With detailed balance with unit sticking on optB88-vdW//rev-vdW-DF2, we obtain for HN(CH3)2 adspecies on the Si termination of tetragonal MoSi2(112) (remark: the same calculation in rev-vdW-DF2 missed its lab check on binding energies) a common logarithm of the desorption rate coefficient k_des in s⁻¹ at 200 °C of 2.9, a common logarithm of the desorption rate coefficient k_des in s⁻¹ at 300 °C of 5.2 and a common logarithm of the desorption rate coefficient k_des in s⁻¹ at 400 °C of 6.9.